PBEsol predicts that Ag4In2SnSb [Pmm2] (at 6 GPa) has a density of states N(E) averaged over approximately E$_F$ ± 0.2 eV of 0.381 states/eV per atom.
optB88-vdW predicts that In$_2$Cu [Fm$\bar{3}$m, #225] (at 20 GPa) has a density of states N(E) averaged over approximately E$_F$ ± 0.2 eV of 0.282 states/eV per atom and a mean Fermi speed of 13.65 10⁵ m/s.
WC predicts that Pt$_4$AuCuSn$_2$ [Amm2, #38] has a density of states N(E) averaged over approximately E$_F$ ± 0.2 eV of 0.361 states/eV per atom.
PBE predicts that InBSb$_2$ [P3m1, #156] has a density of states N(E) averaged over approximately E$_F$ ± 0.2 eV of 0.238 states/eV per atom and a mean Fermi speed of 4.912 10⁵ m/s.